aqueous conversion of [In(C6H4O2)2(H2O)2]⁻ (octahedral, singlet, ligand bound by 4 phenolic O) to [In(C6H4O2)2(H2O)]⁻ (square pyramidal, singlet, ligand bound by 4 phenolic O), balanced by liquid water; ligand, in any protonation state: catecholate
functional: ωB97M-V/SMD//B3LYP-D4 with no outer waters
remark: not checked against measurements
standard Gibbs free energy change at 25 °C: 8.9 kJ mol⁻¹